Computed values

Calculations on InSiTe3 (P-31m) with r2SCAN+rVV10 yield a lowest optical phonon frequency at Γ of 38 cm-1, a highest optical phonon frequency for q → 0 including the nonanalytic term of 488 cm-1 and an out-of-plane ε0 of 9.34.
Calculations on ZnAlSbTe (Pca21) with r2SCAN yield a crystallographic density Dx of 4.89 g/cc, a signed distance to the hull of all other phases (positive above) of 16 meV/atom and a cohesive energy Ec of 2.87 eV/atom.
With r2SCAN, from the Fermi surface, we obtain for Ir₂AgGa (P4/mmm) a directionally averaged Drude plasma energy of 6.56 eV.
Calculations on Cu2FeGeSe4 (Pmn21) with HSE06 yield a computed Eg (direct) of 1.33 eV.
Calculations on CdGaSbS (Pca2₁) with r2SCANh yield a volume of 26.8 Å³ per atom.
With r2SCANh, we obtain for AgScS₂ (R3m) a computed Eg (direct) of 2.95 eV, a computed fundamental gap including spin–orbit effects of 2.15 eV, a crystallographic density Dx of 4.32 g/cc and a signed distance to the hull of all other phases (positive above) of -13 meV/atom.
Calculations on Zn₃BeTe₄ (P4̄3m) with r2SCAN yield a bulk modulus K of 52 GPa.
Calculations on KScMo₂O₈ (P3̄m1) with r2SCAN+rVV10 yield a crystallographic density Dx of 3.30 g/cc, a signed distance to the hull of all other phases (positive above) of -9 meV/atom and a cohesive energy Ec of 5.91 eV/atom. When KScMo2O8 (P-3m1) is measured, the density is 3.21 g/cm³ (X-ray density).